CaNiAs [P6₃/mmc] / r2SCAN meta-GGA / volume-specific absorption cross-section σ_abs/V of a small sphere in H₂O (400–700 nm) 31 μm²/μm³ / volume-specific absorption cross-section σ_abs/V of a small sphere in H₂O (700–1350 nm) 6.3 μm²/μm³
Rb₃ScV₂O₈ [P3̄m1] / r2SCAN shifted to the HSE06 gap / long-wavelength refractive index 1.87 / electronic contribution to the dielectric constant 3.49 / n(589 nm) 1.91 / Δn(λ → ∞) 0.036 / birefringence Δn at 589 nm 0.037 / Abbe value 28